methylated amorphous SiO2 (a model of SiOCH), with 2.8 Si-CH3 and 1.4 OH per nm², reaction butanal → C4H8O(CH3)* (in which the surface's Si-C bond parts, with what it took from the surface in brackets), 1.45 nm² cell
functional: r²SCAN+rVV10
remark: not checked against measurements; one patch of a glass that a learned potential made; the slab may have a lower form
reaction energy from the separated reactants to the adsorbed products: -1.70 eV

the reaction AlH(CH3)Cl* → AlHCl* + CH3* on Al/Ni-terminated NiAl(110)
functional: optB88-vdW//rev-vdW-DF2
remark: this method puts whole depositions too far uphill
energy of reaction with all species adsorbed separately: 0.76 eV